DFT results

trigonal Ga₂H₆LiMnO₁₀ (P31m) by r²SCAN -> E_form -1.4 eV atom⁻¹
orthorhombic B₂CoO₆Y (Pbcn), NM calculation by r2SCAN+U -> E_form -2.6 eV atom⁻¹
cubic InPr₂Zn (Fm-3m) by r²SCAN -> E_form -0.5 eV atom⁻¹
β-SV₃ by r²SCAN -> E_form -0.6 eV atom⁻¹
orthorhombic CuGeIn₂O₆ (Amm2) by r²SCAN -> E_form -1.6 eV atom⁻¹
tetragonal MnPRb (P4/nmm) by r2SCAN+rVV10 -> E_form -0.7 eV atom⁻¹
Mg3MoN4 (P-1) by r²SCAN -> E_form -0.9 eV atom⁻¹
tetragonal LaPO₄ (lanthanum phosphate) (I4₁/a) by r²SCAN -> E_form -3.2 eV atom⁻¹ [observed: LaPO4 (monoclinic, P21/c): formation enthalpy -1912.5 kJ/mol (298 K)]
hexagonal InMo₂N₃ (P6₃/mmc) by r²SCAN -> E_form -0.4 eV atom⁻¹
Rb2BaI4 (I-42d) by r²SCAN -> E_form -1.9 eV atom⁻¹
tetragonal MgSeSn (P4/nmm) by r2SCAN+rVV10 -> E_form -0.9 eV atom⁻¹
orthorhombic Cr₃H₁₂K₂Na (Pmna) by r²SCAN -> E_form -0.2 eV atom⁻¹
K4Mg2OsTaO6F6 (P4/mmm) by r²SCAN -> E_form -2.9 eV atom⁻¹
orthorhombic BiO₅Ru₂ (Pnn2) by r2SCAN+rVV10 -> E_form -1.1 eV atom⁻¹
rhombohedral KSScTe (R3m) by r2SCAN+rVV10 -> E_form -1.7 eV atom⁻¹
orthorhombic NTaY (Cmcm) by r²SCAN -> E_form -1.1 eV atom⁻¹
orthorhombic ordered Sc₀.₂Ga₀.₈N (Pmn2₁) by r²SCAN -> E_form -0.9 eV atom⁻¹
BaNi3Se4 (Pc) by r²SCAN -> E_form -0.8 eV atom⁻¹
rhombohedral N₃RhTi₄ (R-3m) by r²SCAN -> E_form -1.6 eV atom⁻¹
AlIrO3 (R3m) by r²SCAN -> E_form -1.9 eV atom⁻¹
monoclinic EuPtTe₅Ti (P2₁/m) by r²SCAN -> E_form -0.9 eV atom⁻¹
tetragonal Co₃MgZn₂ (P4/mmm) by r²SCAN -> E_form 0.0 eV atom⁻¹
monoclinic AuBiO₅S (P2₁/c) by r2SCAN+rVV10 -> E_form -1.1 eV atom⁻¹
trigonal Al₂HfN₃ (P3m1) by r²SCAN -> E_form -1.7 eV atom⁻¹